First-principles data

Task: estimate the rev-vdW-DF2 result for the band of the antisymmetric N-C stretch of CH3 bonded to N (mixed with the rock of CH3 bonded to N; the lower in wavenumber of 2 such; one mode per cell) at the reacting site after the step O-Mo(NMe2)3* → O-MoH(NMe2)2* + MeN=CH2 (earlier: Mo(NMe2)4 binds at O-H and loses NMe2 as HNMe2) on α-cristobalite SiO2(101) with 4.9 single silanols per nm² (1.6 nm² cell) (remark: not checked against measurements; the product may have lower forms).
Answer: out-of-plane IR intensity per cell 0.1 km/mol

Q: What does r2SCAN+rVV10 give for the band of the umbrella of CH3 bonded to Ge (one mode per cell) at the reacting site after the step GeH3CH3(g) → GeH2CH3* + H* (at the two atoms of one dimer (bare Si and bare Si)) on silicon (001) (clean, 2x1 reconstruction) (cell area 2.4 nm²) (remark: not checked against measurements; the product may have lower forms)?
A: The out-of-plane IR intensity per cell is 0.0 km/mol.